Q: What does r2SCAN+rVV10 give for a free-standing rhombohedral (R3) HfO2(111) slab with 4 cation layers (indexed with a = 5.1 Å, b = 5.1 Å, c = 5.1 Å, no adsorbates, positive and negative faces defined by the polarization of the unrelaxed slab) (remark: not checked against measurements; the film left that phase as it relaxed, and what it became depends on the search)?
A: The excess stress per face along the cell's 7.13 Å edge (positive if tensile) is 2.66 N/m, the excess stress per face perpendicular to the cell's 7.13 Å edge (positive if tensile) is -0.02 N/m and the magnitude of the shear excess stress per face along the cell's 7.13 Å edge is 0.03 N/m.